Q: What does r2SCAN give for an In atom (bonded to 6 O; 3.99 Å from the defect) at interstitial H (charge -1; as H on metal; nearest metals Zn at 1.5 Å, Ga at 2.5 Å, Ga at 2.7 Å, In at 2.9 Å and Ga at 3.0 Å) in amorphous InGaZnO4 (cooled at 3 K/ps) (remark: such values missed their lab check, which had only other elements; a learned potential made the glass; usually not the lowest form at this charge; includes a lasting rearrangement of the glass)?
A: The nuclear quadrupole interaction constant C_Q(¹¹⁵In) is 161 MHz and the asymmetry parameter η of the electric field gradient tensor is 0.53.

Task: estimate the r2SCAN result for an In atom (with a share of the trapped electrons; neighbours O at 2.16, 2.27, 2.35 and 2.45 Å; nearest metal In at 2.91 Å; 2.9 Å from the defect) at interstitial H (charge -1; as a hydroxyl; nearest metals Zn at 2.4 Å, Ga at 2.9 Å, In at 2.9 Å, In at 2.9 Å and In at 3.0 Å) in amorphous In-Ga-Zn oxide (In:Ga:Zn = 2:1:1) (remark: such values missed their lab check, which had only other elements; a learned potential made the glass; it may ionize in a larger cell; metals trap two of the electrons, and in HSE06 such forms are almost never as stable as charge +1).
Answer: nuclear quadrupole interaction constant C_Q(¹¹⁵In) -296 MHz and asymmetry parameter η of the electric field gradient tensor 0.34

Q: What does r2SCAN give for an In atom (bonded to 5 O; to 6 O without the defect; 1.91 Å from the defect) at an O vacancy holding one H (charge -1; as H on metal; the missing O was bonded to 4 In; nearest metals In at 1.7 Å, In at 1.9 Å, In at 2.2 Å, In at 3.1 Å and In at 3.7 Å) in a-InGaZnO (In:Ga:Zn = 10:1:1) (remark: such values missed their lab check, which had only other elements; a learned potential made the glass; it may ionize in a larger cell; metals trap two of the electrons, and in HSE06 such forms are almost never as stable as charge +1)?
A: The nuclear quadrupole interaction constant C_Q(¹¹⁵In) is -247 MHz and the asymmetry parameter η of the electric field gradient tensor is 0.57.

Task: estimate the HSE06 on r2SCAN geometries result for an In atom (bonded to 6 O; 3.82 Å from the defect) at an O vacancy holding one H (charge +1; as H on metal; the missing O was bonded to 4 In; nearest metals In at 2.0 Å, In at 2.1 Å, In at 2.2 Å, In at 2.8 Å and In at 3.7 Å) in a-InGaZnO (In:Ga:Zn = 4:1:1) (remark: such values missed their lab check, which had only other elements; a learned potential made the glass).
Answer: nuclear quadrupole interaction constant C_Q(¹¹⁵In) 132 MHz

Q: What does LAK on r2SCAN geometries give for an In atom (neighbours O at 2.19, 2.19, 2.20, 2.23 and 2.24 Å; H at 1.83 Å; nearest metal Ga at 2.95 Å; 1.83 Å from the defect) at an O vacancy holding one H (charge -1; as H on metal; the missing O was bonded to 3 In; nearest metals In at 1.4 Å, In at 2.1 Å, In at 2.3 Å, Zn at 2.9 Å and Zn at 3.3 Å) in amorphous In-Ga-Zn oxide (In:Ga:Zn = 4:2:3) (remark: such values missed their lab check, which had only other elements; a learned potential made the glass; it may ionize in a larger cell; metals trap two of the electrons, and in HSE06 such forms are almost never as stable as charge +1)?
A: The nuclear quadrupole interaction constant C_Q(¹¹⁵In) is -181 MHz and the asymmetry parameter η of the electric field gradient tensor is 0.71.

Q: What does HSE06 on r2SCAN geometries give for an In atom (bonded to 5 O; 2.57 Å from the defect) at interstitial H (charge +1; as a hydroxyl; nearest metals Zn at 2.3 Å, Zn at 2.3 Å, In at 2.6 Å, In at 2.9 Å and In at 3.0 Å) in a-InGaZnO (In:Ga:Zn = 3:1:2) (remark: such values missed their lab check, which had only other elements; a learned potential made the glass)?
A: The nuclear quadrupole interaction constant C_Q(¹¹⁵In) is 272 MHz.